{"formula": "Mn in bcc Mo (at the Σ3 (110) twist GB)", "case": "substituting for Mo, 1.19 solute atoms per nm²", "xc": "r²SCAN", "remark": "the functionals differ on the solute's moment", "moment on the Mn solute atom [Bohr magnetons]": 3.31}
{"formula": "SiO2(101) (α-cristobalite, 4.9 single silanols/nm²)", "case": "band of the bend of OH bonded to Si (the higher in wavenumber of 2 such; one mode per cell) at the reacting site before the step O-Ru(C5H5)* + HCOOH → O-Ru(O2CH)* + CpH (earlier: RuCp2 binds at O-H and loses Cp as CpH), 1.6 nm² cell", "xc": "rev-vdW-DF2", "remark": "not checked against measurements", "infrared intensity per cell for polarization perpendicular to the surface [km/mol]": 34}
{"formula": "amorphous In-Ga-Zn-O (In:Ga:Zn = 3:1:1)", "case": "Ga atom (bonded to 5 O at 1.89 to 2.17 Å), defect-free, quenched sample 6", "xc": "r²SCAN", "remark": "such values missed their lab check; a learned potential made the glass", "⁷¹Ga quadrupolar coupling constant C_Q [MHz]": 15.6, "η (EFG)": 0.88}
{"formula": "Mg substituting for Ir at the Σ3 (111)[1-10] symmetric tilt grain boundary in CsCl-type IrAl", "case": "one solute atom per 0.62 nm²", "xc": "RPBE", "remark": "not checked against measurements", "solute segregation energy to the energetically preferred site from a substitutional site in bulk IrAl (negative if bound) [eV]": -0.81}